First-principles data

Q: What does DFT (r2SCAN) give for RuSi in Pm3̄m (in biaxial tension in (111), equal strains in the plane, free along its normal) (remark: past the first instability in r2SCAN)?
A: The min. Si-Si distance at max. stress (neighbors defined at zero strain) is 3.25 angstrom and the max. Si-Si interatomic distance at max. stress (zero-strain neighbor list) is 3.25 angstrom.